We ran r2SCAN on an O atom (bonded to 3 Ga; 3.18 Å from the defect) at an O vacancy with one H 2.9 Å away (charge -1; as H on metal; the missing O was bonded to 3 Ga; the metals nearest to the vacant site are Ga at 1.3 Å, Ga at 1.6 Å, Ga at 2.6 Å, Ga at 3.5 Å and Ga at 3.5 Å) in a-Ga2O3 (remark: not checked against measurements; a learned potential made the glass; metals trap two of the electrons; without the cell's charged background, about 0.2 eV higher per unit of positive charge; with the core hole its sign may differ) and found that its O 1s binding energy shift in the initial-state approximation, relative to the O mean in the pristine film is -0.33 eV and its defect-induced initial-state shift in the O 1s binding energy of the same atom is -0.20 eV. When an O atom (bonded to 4 In; to 3 In and 1 Ga without the defect; 3.62 Å from the defect) at an O vacancy holding one H (charge +1; as H on metal; the missing O was bonded to 3 In; nearest metals In at 2.2 Å, In at 2.5 Å, In at 2.6 Å, In at 2.8 Å and Ga at 3.0 Å) in a-In-Ga-O (cation ratio In:Ga = 3:1) is calculated with r2SCAN (remark: not checked against measurements; a learned potential made the glass; without the cell's charged background, about 0.2 eV higher per unit of positive charge; with the core hole its sign may differ), the O 1s binding energy shift in the initial-state approximation, relative to the O mean in the pristine film is 0.11 eV and the defect-induced initial-state shift in the O 1s binding energy of the same atom is 0.13 eV. When an O atom (bonded to 3 Ga; 2.94 Å from the defect) at an O vacancy (charge +2; the missing O was bonded to 3 Ga; nearest metals Ga at 1.6 Å, Ga at 2.1 Å, Ga at 2.7 Å, Ga at 2.7 Å and In at 3.2 Å) in a-InGaZnO4 (cooling rate 3 K/ps) is calculated with r2SCAN (remark: not checked against measurements; a learned potential made the glass; includes a lasting rearrangement of the glass; without the cell's charged background, about 0.2 eV higher per unit of positive charge; with the core hole its sign may differ), the O 1s binding energy shift in the initial-state approximation, relative to the O mean in the pristine film is 0.25 eV and the defect-induced initial-state shift in the O 1s binding energy of the same atom is 0.04 eV. We ran r2SCAN on an O atom (neighbours Zn at 1.90 Å (which has 4 O), Zn at 1.98 Å (4 O), Zn at 2.04 Å (4 O), Zn at 2.05 Å (5 O)) in a-In-Zn-O (cation ratio In:Zn = 1:3) (defect-free, melt-quenched sample 5) (remark: not checked against measurements; a learned potential made the glass) and found that its O 1s binding energy shift in the initial-state approximation, relative to the O mean in the pristine film is -0.28 eV. When an O atom (bonded to 2 In and 2 Zn; 3.08 Å from the defect) at interstitial H (charge +1; as a hydroxyl; nearest metals Zn at 2.3 Å, Zn at 2.5 Å, Zn at 2.5 Å, In at 2.6 Å and Zn at 2.7 Å) in a-In-Zn-O (cation ratio In:Zn = 1:2) is calculated with r2SCAN (remark: not checked against measurements; a learned potential made the glass; without the cell's charged background, about 0.2 eV higher per unit of positive charge; with the core hole its sign may differ), the O 1s binding energy shift in the initial-state approximation, relative to the O mean in the pristine film is -0.60 eV and the defect-induced initial-state shift in the O 1s binding energy of the same atom is 0.00 eV. We ran r2SCAN on an O atom (bonded to 1 Ga and 3 Zn; 3.41 Å from the defect) at interstitial H (charge +1; as a hydroxyl; nearest metals Zn at 2.3 Å, Zn at 2.4 Å, Ga at 2.5 Å, Zn at 2.8 Å and Zn at 3.0 Å) in a-Ga-Zn-O (cation ratio Ga:Zn = 1:2) (remark: not checked against measurements; a learned potential made the glass; without the cell's charged background, about 0.2 eV higher per unit of positive charge; with the core hole its sign may differ) and found that its O 1s binding energy shift in the initial-state approximation, relative to the O mean in the pristine film is 0.29 eV and its defect-induced initial-state shift in the O 1s binding energy of the same atom is -0.06 eV. We ran r2SCAN on an O atom (bonded to 2 In and 2 Zn; 3.84 Å from the defect) (the lower in shift of 2 such) at an O vacancy holding two H (charge +2; as one H on metal and a hydroxyl; the missing O was bonded to 3 In; nearest metals In at 1.9 Å, In at 2.3 Å, In at 2.7 Å, Zn at 3.3 Å and Zn at 3.4 Å) in a-In-Zn-O (cation ratio In:Zn = 1:1) (remark: not checked against measurements; a learned potential made the glass; includes a lasting rearrangement of the glass; without the cell's charged background, about 0.2 eV higher per unit of positive charge; with the core hole its sign may differ) and found that its O 1s binding energy shift in the initial-state approximation, relative to the O mean in the pristine film is 0.00 eV and its defect-induced initial-state shift in the O 1s binding energy of the same atom is 0.55 eV. We ran r2SCAN on an O atom (bonded to 2 Ga and 1 Zn; 2.47 Å from the defect) at an O vacancy with two H 3.4 and 5.8 Å away (charge +2; as one H on metal and a hydroxyl; the missing O was bonded to 2 Ga and 1 Zn; the metals nearest to the vacant site are Ga at 1.7 Å, Ga at 2.0 Å, Zn at 2.2 Å, Ga at 3.3 Å and Zn at 3.4 Å) in amorphous Ga-Zn oxide (Ga:Zn = 2:1) (remark: not checked against measurements; a learned potential made the glass; includes a lasting rearrangement of the glass; without the cell's charged background, about 0.2 eV higher per unit of positive charge; with the core hole its sign may differ) and found that its O 1s binding energy shift in the initial-state approximation, relative to the O mean in the pristine film is 0.04 eV and its defect-induced initial-state shift in the O 1s binding energy of the same atom is 0.23 eV.